Simulation summary

## a-InGaZnO<sub>4</sub> (cooled at 270 K/ps) with interstitial H, sample #8, 168 atoms
HSE06 + transition-state theory with r2SCAN prefactors results
remark: a learned potential made the glass; the activation energy is too high, to judge by measurements
E<sub>a</sub> from an Arrhenius fit of the defect diffusivity over 100–400 °C, charge state +1: 1.08 eV
Arrhenius pre-exponential of the diffusivity as log10(D<sub>0</sub> in cm²/s), q = +1, T = 100–400 °C: -1.8

## interstitial H in amorphous In-Ga-O with an In/Ga atomic ratio of 1/1, sample #1, 180 atoms
r2SCAN + transition-state theory results
remark: a learned potential made the glass; the activation energy is too high, to judge by measurements
E<sub>a</sub> from an Arrhenius fit of the defect diffusivity over 100–400 °C, charge state +1: 1.34 eV
Arrhenius pre-exponential of the diffusivity as log10(D<sub>0</sub> in cm²/s), q = +1, T = 100–400 °C: -1.7

## an O vacancy in amorphous In-Ga-Zn oxide (In:Ga:Zn = 4:1:1), 174-atom sample no. 2
r2SCAN + transition-state theory results
remark: a learned potential made the glass; not checked against measurements; the highest saddle's energy is only estimated; corrected for the glass's own relaxation
E<sub>a</sub> from an Arrhenius fit of the defect diffusivity over 100–400 °C, charge state +2: 1.50 eV
Arrhenius pre-exponential of the diffusivity as log10(D<sub>0</sub> in cm²/s), q = +2, T = 100–400 °C: -1.6

## hydrogen interstitial (H_i) in a-In-Ga-Zn-O with In:Ga:Zn = 3:2:1, sample #6, 174 atoms
HSE06 + transition-state theory with r2SCAN prefactors results
remark: a learned potential made the glass; the activation energy is too high, to judge by measurements
E<sub>a</sub> from an Arrhenius fit of the defect diffusivity over 100–400 °C, charge state +1: 1.22 eV
Arrhenius pre-exponential of the diffusivity as log10(D<sub>0</sub> in cm²/s), q = +1, T = 100–400 °C: -1.5

## interstitial H in amorphous Ga-Zn-O with an Ga/Zn atomic ratio of 5/1, sample #3, 174 atoms
DD-PBE0 + transition-state theory with r2SCAN prefactors results
remark: a learned potential made the glass; the activation energy is too high, to judge by measurements
E<sub>a</sub> from an Arrhenius fit of the defect diffusivity over 100–400 °C, charge state +1: 1.43 eV
Arrhenius pre-exponential of the diffusivity as log10(D<sub>0</sub> in cm²/s), q = +1, T = 100–400 °C: -0.9

## hydrogen interstitial (H_i) in a-In-Ga-Zn-O with In:Ga:Zn = 2:3:1, sample #7, 174 atoms
DD-PBE0 + transition-state theory with r2SCAN prefactors results
remark: a learned potential made the glass; the activation energy is too high, to judge by measurements
E<sub>a</sub> from an Arrhenius fit of the defect diffusivity over 100–400 °C, charge state +1: 1.35 eV
Arrhenius pre-exponential of the diffusivity as log10(D<sub>0</sub> in cm²/s), q = +1, T = 100–400 °C: -1.6

## vacant O site in amorphous Ga–Zn oxide (Ga:Zn = 1:2), sample #3, 156 atoms
DD-PBE0 + transition-state theory with r2SCAN prefactors results
remark: a learned potential made the glass; not checked against measurements; corrected for the glass's own relaxation
E<sub>a</sub> from an Arrhenius fit of the defect diffusivity over 100–400 °C, charge state +2: 1.24 eV
Arrhenius pre-exponential of the diffusivity as log10(D<sub>0</sub> in cm²/s), q = +2, T = 100–400 °C: -1.4

## interstitial H in amorphous In-Ga-O with an In/Ga atomic ratio of 2/1, sample #7, 180 atoms
DD-PBE0 + transition-state theory with r2SCAN prefactors results
remark: a learned potential made the glass; the activation energy is too high, to judge by measurements
E<sub>a</sub> from an Arrhenius fit of the defect diffusivity over 100–400 °C, charge state +1: 1.43 eV
Arrhenius pre-exponential of the diffusivity as log10(D<sub>0</sub> in cm²/s), q = +1, T = 100–400 °C: -0.9

## vacant O site in amorphous In–Ga oxide (In:Ga = 1:5), sample #6, 180 atoms
r2SCAN + transition-state theory results
remark: a learned potential made the glass; not checked against measurements; corrected for the glass's own relaxation
E<sub>a</sub> from an Arrhenius fit of the defect diffusivity over 100–400 °C, charge state +2: 1.94 eV
Arrhenius pre-exponential of the diffusivity as log10(D<sub>0</sub> in cm²/s), q = +2, T = 100–400 °C: -1.0

## hydrogen interstitial (H_i) in a-In-Ga-Zn-O with In:Ga:Zn = 1:4:1, sample #6, 174 atoms
HSE06 + transition-state theory with r2SCAN prefactors results
remark: a learned potential made the glass; the activation energy is too high, to judge by measurements
E<sub>a</sub> from an Arrhenius fit of the defect diffusivity over 100–400 °C, charge state +1: 1.49 eV
Arrhenius pre-exponential of the diffusivity as log10(D<sub>0</sub> in cm²/s), q = +1, T = 100–400 °C: -0.8

## oxygen vacancy in amorphous indium–gallium–zinc oxide (In:Ga:Zn atomic ratio 1:3:2), sample #8, 168 atoms
HSE06 (relaxed in HSE06) + transition-state theory with r2SCAN prefactors results
remark: a learned potential made the glass; not checked against measurements
E<sub>a</sub> from an Arrhenius fit of the defect diffusivity over 100–400 °C, charge state +2: 1.54 eV
Arrhenius pre-exponential of the diffusivity as log10(D<sub>0</sub> in cm²/s), q = +2, T = 100–400 °C: -1.3

## interstitial H in non-crystalline Ga<sub>2</sub>O<sub>3</sub>, sample #3, 180 atoms
HSE06 + transition-state theory with r2SCAN prefactors results
remark: a learned potential made the glass; the activation energy is too high, to judge by measurements
E<sub>a</sub> from an Arrhenius fit of the defect diffusivity over 100–400 °C, charge state +1: 1.25 eV
Arrhenius pre-exponential of the diffusivity as log10(D<sub>0</sub> in cm²/s), q = +1, T = 100–400 °C: -1.3